Calculated properties

According to r2SCAN, polar orthorhombic (Pca21) Hf0.5Zr0.5O2 with Y on 6.25% of the cation sites, compensating vacancies on 1.56% of the O sites and uncompensated vacancies on 3.12% of the O sites (stress-free, one quasi-random Hf15Zr15Y2O61 cell, uniform polarization reversal through the tetragonal structure) (remark: the same calculation in r2SCAN+rVV10 missed its lab check; real films switch at far lower fields) has an intrinsic coercive field from the path's steepest slope (forward) of 8.7 MV/cm and an intrinsic coercive field from the path's steepest slope (backward) of 7.2 MV/cm. According to r2SCAN, Zr on Be's site in wurtzite BeO in P63mc (remark: may be far off, from a poor partition) has a Bader charge of the Zr atom (defect charge +2) of 2.57 e, a Bader charge of the Zr atom (defect charge +1) of 2.07 e, a Bader charge of the Zr atom (defect charge 0) of 1.55 e, a Bader charge of the Zr atom (defect charge -1) of 0.93 e, a Bader charge of the Zr atom (defect charge -2) of 0.65 e and a Bader charge of the Zr atom (defect charge -4) of 1.43 e. At the r2SCAN + transition-state theory level, H_i in amorphous InGaZnO4 (average over sites) (remark: a learned potential made the glass; not checked against measurements; in r2SCAN it would probably ionise first at some sites) shows a log10 of the lowest-barrier hop's rate per second (charge -1, H moves among the metals, at 100 °C) of 2.8, a log10 of the lowest-barrier hop's rate per second (charge -1, H moves among the metals, at 250 °C) of 5.8 and a log10 of the lowest-barrier hop's rate per second (charge -1, H moves among the metals, at 400 °C) of 7.4. At the rev-vdW-DF2 level, N(CH3)2 on Si-terminated tetragonal MoSi2(112) (remark: this method missed its lab check) shows a formation energy (against CH4(g), NH3(g) and H2(g)) of 0.63 eV.